With PBE0-D3(BJ)//ωB97X-D3(BJ), we obtain for gaseous CI2 (name: diiodomethylene) (remark: not checked against measurements) a vertical electron affinity of 1.99 eV, an adiabatic electron affinity of 2.31 eV and an anion vertical detachment energy of 2.49 eV.
With r²SCAN-D4//ωB97X-D3(BJ), we obtain for gaseous CoCp(CO) (name: carbonyl(cyclopentadienyl)cobalt) (remark: not checked against measurements; the double hybrid and the other functionals disagree) a vertical electron affinity of 0.64 eV.
With B2GP-PLYP-D3(BJ)//ωB97X-D3(BJ), we obtain for gaseous RuO2F2 (name: difluorodioxoruthenium) (remark: not checked against measurements) a vertical electron affinity of 2.34 eV, an adiabatic electron affinity of 3.02 eV and an anion vertical detachment energy of 2.96 eV.
Calculations on gaseous FeBr2(CO) (name: dibromo(carbonyl)iron) with ωB97M-V//ωB97X-D3(BJ) (remark: not checked against measurements; the double hybrid and the other functionals disagree) yield a vertical electron affinity of 1.84 eV.
With ωB97M-V//ωB97X-D3(BJ), we obtain for gaseous WCl5(C2H4) (name: pentachloro(ethylene)tungsten) (remark: not checked against measurements) a vertical electron affinity of 3.31 eV, an adiabatic electron affinity of 3.61 eV and an anion vertical detachment energy of 3.91 eV.
With B2GP-PLYP-D3(BJ)//ωB97X-D3(BJ), we obtain for gaseous HfCp(OH) (name: (cyclopentadienyl)(hydroxo)hafnium) (remark: not checked against measurements; spin-contaminated) a vertical electron affinity of 0.19 eV, an adiabatic electron affinity of 0.24 eV and an anion vertical detachment energy of 0.23 eV.
Calculations on gaseous MoCl3Br2 (name: dibromotrichloromolybdenum) with CCSD(T)//ωB97X-D3(BJ) (remark: not checked against measurements) yield a vertical electron affinity of 3.68 eV, an adiabatic electron affinity of 4.23 eV and an anion vertical detachment energy of 4.28 eV.
With ωB97M-V//ωB97X-D3(BJ), we obtain for gaseous PtF (name: platinum monofluoride) (remark: not checked against measurements; unsure, as CCSD(T) disagrees) a vertical electron affinity of 2.05 eV and an adiabatic electron affinity of 2.05 eV.
Calculations on gaseous InBrI (name: bromoiodoindium) with r²SCAN-D4//ωB97X-D3(BJ) (remark: not checked against measurements; probably a little low, as the bonds to iodine come out too short) yield a vertical electron affinity of 2.53 eV and an anion vertical detachment energy of 3.39 eV.
With r²SCAN-D4//ωB97X-D3(BJ), we obtain for gaseous Cu(OH)(dmap) (name: (1-dimethylamino-2-propoxo)(hydroxo)copper) (remark: not checked against measurements; the double hybrid and the other functionals disagree) a vertical electron affinity of 0.89 eV, an adiabatic electron affinity (the anion is rearranged) of 1.56 eV and an anion vertical detachment energy (the anion is rearranged) of 2.66 eV.
Calculations on gaseous MnCl(CO)4 (name: tetracarbonylchloromanganese) with ωB97M-V//ωB97X-D3(BJ) (remark: not checked against measurements) yield a vertical electron affinity of 1.78 eV, an adiabatic electron affinity of 2.09 eV and an anion vertical detachment energy of 2.42 eV.
With PBE0-D3(BJ)//ωB97X-D3(BJ), we obtain for gaseous MoMe(CO) (name: carbonyl(methyl)molybdenum) (remark: not checked against measurements; an electronic state is unsure) a vertical electron affinity of 0.66 eV.